Simulation summary

Q: What does LDA give for hcp Sc?
A: The mean density of states in a window of roughly ±0.4 eV centred on EF is 1.647 states/eV per atom.

Q: What does SevenNet-l3i5 (machine-learned potential) give for VPbO2 (R-3m) (-1% strain applied along the [11-20] axis) (remark: without LO-TO splitting)?
A: The highest optical phonon frequency at Γ is 477 cm⁻¹.

Task: estimate the rVV10 result for WHf3S8 (P-6m2).
Answer: average volume per atom 21.5 A^3/atom

Q: What does r2SCAN give for ordered Sn0.4Ge0.6 (R3m)?
A: The mean density of states in a window of roughly ±0.4 eV centred on EF is 0.056 states/eV per atom and the highest Γ-point phonon frequency of the simulation cell is 265.2 cm⁻¹.

Q: What does HSE06 give for Co4ZrTaSi4 (Cmmm) (+0.8% equibiaxial strain in (001))?
A: The computed electronic band gap is 0.00 eV.

Q: What does r2SCAN+SOC give for NbMo2C2 (R-3m)?
A: The enthalpy of formation is -0.32 eV per atom.

Q: What does vdW-DF give for MoRuP (P-62m)?
A: The average volume per atom is 14.4 A^3/atom.

Q: What does r2SCAN+D3(BJ)-ATM give for Ca3Ta2O8 (C2/m)?
A: The lowest Γ-point phonon frequency excluding acoustic modes (imaginary reported as negative) is 50.49 cm⁻¹, the direction-averaged optical dielectric constant is 3.376 and the zero-frequency electronic refractive index (directional average) is 1.837.

Q: What does PBEsol give for ordered Rb0.5Na0.5LiTe (P4mm)?
A: The bulk modulus B0 is 18 GPa.

Task: estimate the SG4 result for RbAgSe (P4/nmm) (remark: doubtful).
Answer: direction-averaged hole mass mh (harmonic mean) 0.688 m_0

Task: estimate the r2SCAN result for MgBeSi2As4 (I-4).
Answer: direction-averaged hole mass mh (harmonic mean) 0.271 m_0

Task: estimate the MACE-MPA-0 (machine-learned potential) result for PdAgO2 (R-3m).
Answer: enthalpy of formation -0.39 eV per atom